DFT results

DFT (PBE) run on Mo2C in Pnnm, no. 58 finished: V/N = 12.5 Å^3/atom
r2SCAN meta-GGA run on Al9O3N7 in R3m, no. 160 finished: magnetic moment per atom = 0.00 μB/atom